compound; space group; functional; result
Sc₄P₃S; Cmmm; DFT (r2SCAN); "Im ε_inter at ħω = 0.5 eV 2.3; Im ε_inter at ħω = 0.75 eV 0.70; Im ε_inter at ħω = 1 eV 1.7; Im ε_inter at ħω = 1.25 eV 3.9; Im ε_inter at ħω = 1.5 eV 6.8; Im ε_inter at ħω = 2 eV 7.8"
NiSn₄; Ccce; DFT (r2SCAN); "Im ε_inter at ħω = 3 eV 18; Im ε_inter at ħω = 5 eV 4.9"
Mg2RuIrP2; Ibam; DFT (r2SCAN); "Im ε_inter at ħω = 0.5 eV 39; Im ε_inter at ħω = 0.75 eV 15; Im ε_inter at ħω = 1 eV 13; Im ε_inter at ħω = 1.25 eV 18; Im ε_inter at ħω = 1.5 eV 18; Im ε_inter at ħω = 2 eV 8.9"
Sc₅Pb₃; P6₃/mcm; DFT (r2SCAN); "Im ε_inter at ħω = 3 eV 9.2; Im ε_inter at ħω = 5 eV 13"
Sr₈IrGa₂; C2/m; DFT (r2SCAN); "Im ε_inter at ħω = 0.5 eV 37; Im ε_inter at ħω = 0.75 eV 34; Im ε_inter at ħω = 1 eV 20; Im ε_inter at ħω = 1.25 eV 18; Im ε_inter at ħω = 1.5 eV 18; Im ε_inter at ħω = 2 eV 14"
Ti₃NiGa₂; P4/mmm; DFT (r2SCAN); "Im ε_inter at ħω = 3 eV 15; Im ε_inter at ħω = 5 eV 12"
Y₃Ag₂In₉; Immm; DFT (r2SCAN); "Im ε_inter at ħω = 3 eV 17; Im ε_inter at ħω = 5 eV 5.0"
Zr₂NbIn; P4/mmm; DFT (r2SCAN); "Im ε_inter at ħω = 0.5 eV 64; Im ε_inter at ħω = 0.75 eV 49; Im ε_inter at ħω = 1 eV 41; Im ε_inter at ħω = 1.25 eV 35; Im ε_inter at ħω = 1.5 eV 29; Im ε_inter at ħω = 2 eV 23"
La₃As₂Se; Immm; r2SCAN+rVV10; "Im ε_inter at ħω = 3 eV 5.8; Im ε_inter at ħω = 5 eV 8.3"
Sr₃Pd₂Sn₄; C2/m; DFT (r2SCAN); "Im ε_inter at ħω = 0.5 eV 19; Im ε_inter at ħω = 0.75 eV 17; Im ε_inter at ħω = 1 eV 15; Im ε_inter at ħω = 1.25 eV 13; Im ε_inter at ħω = 1.5 eV 20; Im ε_inter at ħω = 2 eV 28"
LaPt₂Cu; R-3m; DFT (r2SCAN); "Im ε_inter at ħω = 3 eV 11; Im ε_inter at ħω = 5 eV 7.3"
YMgIn₂; P4/mmm; DFT (r2SCAN); "Im ε_inter at ħω = 3 eV 9.8; Im ε_inter at ħω = 5 eV 7.9"